amorphous InGaZnO4 quenched at 270 K/ps, Ga atom (bonded to 4 O; 3.12 Å from the defect) at an O vacancy (charge +2; the missing O was bonded to 1 In, 1 Ga and 1 Zn; nearest metals In at 1.9 Å, Zn at 2.0 Å, Ga at 2.5 Å, Ga at 3.1 Å and Ga at 3.3 Å) by LAK on r2SCAN geometries (remark: such values missed their lab check; a learned potential made the glass) -> ⁷¹Ga NMR quadrupolar coupling parameter C_Q 28.6 MHz